Simulation summary

Q: What does r²SCAN on HSE06 geometries give for the Mg-C pair (MgSi–CO) in alpha-quartz silicon dioxide in P3$_{2}$21 (charge 0, spin 1, about C1 symmetry, nucleus: O with 1 C at 1.35 Å, 1 Si at 1.69 Å and 1 Mg at 2.13 Å, 1.35 Å from the atom with the most spin) (remark: the ground state is unsure; in a test radical the isotropic part was over 25% off the all-electron value)?
A: The isotropic hyperfine interaction with the oxygen-17 nucleus is -17.9 MHz and the anisotropic ¹⁷O hyperfine coupling constant b (A∥ = a + 2b) is 8.32 MHz.

Q: What does DD-PBE0 on HSE06 geometries give for the vacancy-C pair (VO–CO) in ferroelectric orthorhombic hafnium dioxide (charge -1, spin 1/2, on the O site with 3 Hf at a mean 2.10 Å and the O site with 4 Hf at a mean 2.18 Å, about C1 symmetry, nucleus: O with 4 Hf at 2.13 to 2.27 Å, 2.15 Å from the atom with the most spin) (remark: this charge is never the stable one; the electron may be partly the host's own)?
A: The isotropic hyperfine interaction with the oxygen-17 nucleus is -16.8 MHz, the anisotropic ¹⁷O hyperfine coupling constant b (A∥ = a + 2b) is -2.21 MHz, the quadrupolar coupling constant χ of oxygen-17 is -1.19 MHz and the atomic spin population (Voronoi partitioning) is 0.016 electrons.